Calculated properties

When the nearest metal to an H on metal at an O vacancy holding one H (charge +1) in Ga2O3 (amorphous) is calculated with LAK on r2SCAN geometries (remark: such values missed their lab check; a learned potential made the glass; some sites include a lasting rearrangement of the glass), the site-averaged magnitude of the ⁷¹Ga NMR quadrupolar coupling C_Q (12 such Ga sites) is 19.7 MHz, the absolute ⁷¹Ga C_Q (lowest of 12 sites where that metal is Ga) is 6.7 MHz, the highest gallium-71 quadrupolar coupling magnitude C_Q across 12 sites where the atom is gallium is 30.4 MHz, the 1σ scatter in the magnitude of C_Q(⁷¹Ga) over 12 sites occupied by Ga is 7.1 MHz, the size of the quadrupole coupling C_Q of ⁷¹Ga (mean over the 5 sites where it's bonded to 3 O and 1 H) is 21.1 MHz and the size of the quadrupole coupling C_Q of ⁷¹Ga (mean over the 7 sites where it's bonded to 4 O and 1 H) is 18.8 MHz.